Simulation summary

RbKLi2Mn4As4 in Pmma was studied in r²SCAN, where its Wulff-shape surface energy Σγ_hkl A_hkl/ΣA_hkl equals 0.22 J/m², its Wulff area ratio A_{hkl}/A_total for the dominant form equals 80 %, its flatness of the crystal's equilibrium form equals 7.04, its elongation of the equilibrium morphology equals 1.02 and its formation energy at a particle size of 5 nm equals -0.618 eV atom⁻¹.

Within HSE06, as a correction to r²SCAN, a (001)-oriented orthorhombic AlCl18Lu2Tl3 surface in P21212, No. 18 is found to have a HSE06-calculated ionization energy (IE) of 9.30 eV and a HSE06 electron affinity of 6.74 eV.

Within HSE, hexagonal LaO9V3 in P63/m, No. 176 is found to have a calculated direct band gap of 4.55 eV.

Within r²SCAN, orthorhombic Au4Mn5Rh4Sn in Pmmn, No. 59 (remark: the magnetic order is undecided) is found to have a magnetic moment of 1.63 μ_B/atom.

Within HSE, orthorhombic potassium dimolybdate (K2Mo2O7) in Cmce, No. 64 is found to have a calculated direct band gap of 4.60 eV and a calculated band-gap energy (incl. SOC) of 4.54 eV.

a (0001)-oriented rhombohedral N7Sn8Ti13 surface in R-3m, No. 166 was studied in r²SCAN (remark: on the first side of (0001), next to Sn), where its r2SCAN activation energy for H2O dissociation from the gas phase equals 1.24 eV, its energy barrier for H2O dissociation from the molecularly adsorbed state (r²SCAN) equals 1.34 eV and its r2SCAN TS energy for H2O dissociation relative to the gas-phase molecule and clean surface equals 1.24 eV.

Mg3Cd(O2)F6 in R-3 was studied in r²SCAN+rVV10, where its volume per atom equals 10.6 Å³ per atom.

V4Au2C3 in C2/m was studied in r²SCAN, where its magnetic moment equals 0.00 μ_B/atom.

monoclinic Ba4InN2 in C2/m, No. 12 was studied in r²SCAN+rVV10, where its shear modulus of elasticity equals 6 GPa and its Young's modulus equals 16 GPa.

monoclinic HfS4Si in C2/m, No. 12 was studied in r²SCAN, where its heat of formation equals -1.22 eV atom⁻¹.

Li2Ag3Zn2AlF12 in I41/a was studied in r²SCAN, where its magnetic moment equals 0.00 μ_B/atom.

Within HSE, monoclinic Cl7Cu2H4Mg2P in Pc, No. 7 is found to have a calculated electronic band gap of 4.04 eV.

cubic Al2Cu3NiTi2 in Pn-3m, No. 224 was studied in r²SCAN, from the Fermi surface, where its directionally averaged Drude plasma energy equals 3.79 eV.

aragonite calcium carbonate was studied in r²SCAN, where its bulk modulus B0 equals 77 GPa. In the lab, it shows a bulk modulus of 64.8 GPa (aragonite, powder, K0' = 4, high-pressure X-ray diffraction).

triclinic As9MnSb3SiSn5Zn5 in P1, No. 1 was studied in r²SCAN+rVV10 (remark: the magnetic order is undecided), where its largest atomic magnetic moment equals 4.15 μB, its saturation magnetization equals 0.09 T and its ferromagnetic stabilization energy relative to the lowest competing magnetic order equals -8 meV per magnetic atom.

a (210)-oriented cubic AsTe surface in Fm-3m, No. 225 was studied in r²SCAN+rVV10, where its surface formation energy equals 0.43 J/m².

Within r²SCAN+rVV10, tetragonal InScTe2 in I4/mcm, No. 140 is found to have a crystal density of 5.29 g/cc, an E_hull (compound itself excluded from the hull) of 212 meV/atom and a cohesive energy (E_coh) of 3.77 eV atom⁻¹.

Within r²SCAN, tetragonal Ag3Mg4Tl in P4/mmm, No. 123 is found to have a bulk modulus B0 of 58 GPa.

orthorhombic BaNd2S4 in Pnma, No. 62 was studied in HSE (remark: 4f levels left out), where its calculated direct band gap equals 2.46 eV and its calculated band-gap energy (incl. SOC) equals 2.44 eV.

Within r²SCAN+U, hexagonal Ba2Ni3O9Rb2 in P-6m2, No. 187 is found to have a magnetic moment of 0.00 μ_B/atom.

tetragonal magnesium telluride (MgTe) in P42/mnm, No. 136 was studied in r²SCAN+rVV10, where its heat of formation equals -0.99 eV atom⁻¹. Experiment gives MgTe (wurtzite (B4), P63mc) a formation enthalpy of -208 kJ/mol (298 K).

monoclinic CsN8O4Zr10 in P2/m, No. 10 was studied in r²SCAN, where its heat of formation equals -2.29 eV atom⁻¹.

Zr2VW2ReO16 in Pm was studied in HSE, where its calculated electronic band gap equals 3.43 eV.

Tl2S in P31m was studied in r²SCAN, where its heat of formation equals -0.44 eV atom⁻¹. In experiments on Tl2S (anti-CdI2 type), the formation enthalpy is -0.335 eV/atom.

Ag at an interstitial site in rhombohedral In4S6Se2Sn in R3m, No. 160 was studied in r²SCAN+rVV10, where its partial atomic volume of a single added Ag atom equals 18.4 Å^3 and its difference in total cell magnetic moment (with minus without one interstitial Ag atom) equals 0.00 μB.

Rb2KNaCa4I12 in C2/m was studied in r²SCAN+rVV10, where its heat of formation equals -1.75 eV atom⁻¹.

triclinic AsBa6Mo5O24 in P-1, No. 2 was studied in HSE, where its calculated electronic band gap equals 5.47 eV.

Within HSE, Cs4BeGa3Ti3O12(AsO4) in P1 is found to have a calculated electronic band gap of 5.46 eV.

orthorhombic BeN2Th in Cmcm, No. 63 was studied in r²SCAN, where its volume per atom equals 11.8 Å³ per atom.

Within r²SCAN+rVV10, trigonal In3SSe3 in P-3m1, No. 164 is found to have a calculated electronic band gap of 0.24 eV.

Within r²SCAN, tetragonal Co2Ge2TiW in I-42d, No. 122 is found to have a volume per atom of 14.5 Å³ per atom.

Within GGA-PBEsol, hexagonal C4VW3 in P63/mmc, No. 194 is found to have a bulk modulus B0 of 381 GPa.